Computed values

## cubic NaCl(110)/cubic BAs(110) heterostructure
r2SCAN+rVV10 with HSE06 band edges results
VBO (film relative to the substrate): -3.63 eV
CBO (film relative to the substrate): 1.30 eV

## VCr2C2 (Cmcm)
PBEsol results
modulus of rigidity (G): 120 GPa
Young modulus: 319 GPa

## tetragonal LaOF(001) deposited on tetragonal Bi2O2Se(103), lattice match 2
r2SCAN+rVV10 results
W_sep: 0.892 J/m2
shortest distance across the interface: 2.33 angstrom
interface dipole: 0.788 eV

## Pb(111)–PdSe2 monolayer interface
r2SCAN+rVV10 with HSE06 band edges results
remark: this method failed a lab check: a barrier's change between two contacts, against spectra
electron injection barrier: 0.681 eV
hole injection barrier: 1.56 eV

## I4/m Ti5Se4(110) on Fm-3m MgSe(100)
r2SCAN+rVV10 results
remark: this method failed a lab check: work of separation
W_sep: 0.458 J/m2

## orthorhombic YAlO3(001) deposited on rhombohedral GeTe(11-20)
r2SCAN+rVV10 results
W_sep: 0.563 J/m2
shortest distance across the interface: 1.98 angstrom
interface dipole: -0.928 eV

## Fm-3m BaF2(110) on I-42d CuGaSe2(101), fit 2
r2SCAN+rVV10 with HSE06 band edges results
VBO (film relative to the substrate): -4.67 eV
CBO (film relative to the substrate): 2.81 eV

## tetragonal Th2Ti2Cu2O (I4/mmm)
r2SCAN results
average volume per atom: 18 Å^3/atom